Simulation summary

HSE06 ΔSCF on r²SCAN geometries predicts that Te on As's site next to Zn on Ga's site in zinc-blende GaAs (space group F-43m) (charge 0, atom: Zn with 3 As at 2.41 Å and 1 Te at 2.68 Å, part of the defect) (remark: such values missed their lab check, which had only other elements; one k-point can split like atoms by about 0.3 eV) has a Zn 2p binding energy minus that of zinc substituting for gallium in charge state -1 of 0.48 eV. G0W0@ωB97X-D3(BJ)//ωB97X-D3(BJ) gives gaseous MoO2(OiPr) (name: isopropoxodioxomolybdenum) (remark: not checked against measurements) an E_B of occupied level 19 (numbered from the HOMO, degenerate levels grouped) of 27.8 eV and an E_B of occupied level 20 (numbered from the HOMO, degenerate levels grouped) of 31.1 eV. r²SCAN predicts that Mg-W codoped zincblende AlN with 12.5% and 4.17% of the cations replaced, respectively (σ = 0, single SQS configuration, Al40Mg6W2N48) (remark: not checked against measurements) has a ΔE relative to wurtzite of 53.2 meV per formula unit. optB88-vdW//rev-vdW-DF2 predicts that the reaction IrCl(CO)3* → IrCl(CO)2* + CO* on Si-terminated IrSi(011) (axes b < a < c) precovered with 7.6 I per nm² (1.57 nm² surface supercell) (remark: the same calculation in rev-vdW-DF2 missed its lab check on clean surfaces' barriers; no saddle was found on the path; it binds differently on the clean surface) has a shift in the gas-referenced energy maximum of the proposed path relative to the clean surface of 2.77 eV. HSE06-D3(BJ)//r²SCAN+rVV10 gives the reaction N-H* + Ga(NMe2)3 → N-Ga(NMe2)2* + HNMe2 (first ligand exchange) on GaN(10-10), with one NH2 on each top Ga and one H on each top N (0.99 nm² cell) (remark: r2SCAN+rVV10 missed its lab check on barriers) a transition-state energy relative to the adsorbed state of 0.79 eV, a relative energy of the transition state (zero = separated reactants) of -0.61 eV and a reverse barrier from the adsorbed products of 0.26 eV. LAK + Landauer transport gives the [1-10]-axis Σ11 (113) symmetric tilt CSL boundary with zinc solute atoms in body-centred cubic molybdenum (on Mo sites, solute coverage 1.01 atoms/nm²) (remark: the same calculation in r2SCAN missed its lab check on pure metals' clean boundaries; may not be converged) an excess specific resistance relative to the clean boundary of 0.026 fΩ m², a resistance-area product of 0.936 fΩ m², an average electron reflection coefficient of 52.4 % and a Landauer conductance per unit area of 0.5598 ×10¹⁵ S/m². RPBE on rescaled r²SCAN geometries predicts that a free-standing 0.43 nm thick (11-20) film of Al3Ir intermetallic (space group P6_3/mmc) (2-atomic-layer-thick film) has a DOS at E_F of 0.386 states/(eV atom). RPBE on r²SCAN geometries predicts that vacancy-mediated migration of Ir in zirconium mononitride (ZrN) (space group Fm-3m) (occupying the N lattice site, associated with a missing N atom) (remark: the same calculation in r2SCAN missed its lab check) has an activation energy of diffusion at a fixed vacancy concentration of 3.07 eV.